crystal  space group  system  method  result
tetragonal ordered CaS<sub>0.75</sub>Se<sub>0.25</sub>  P4/mmm  at p = 0.5 GPa  r²SCAN  change in volume -0.814 %
tetragonal B<sub>2</sub>PAs  P-4m2  -  GFN1-xTB (tight binding)  volume 12.5 Å³ per atom
orthorhombic Y<sub>2</sub>ScRh<sub>3</sub>Ni<sub>3</sub>In<sub>3</sub>  Imm2  (010) biaxial strain, ε = -0.5%  r²SCAN  volume 16.9 Å³ per atom
tetragonal FrTl<sub>2</sub>NbSe<sub>4</sub>  I-42m  -  mBEEF  volume 37.3 Å³ per atom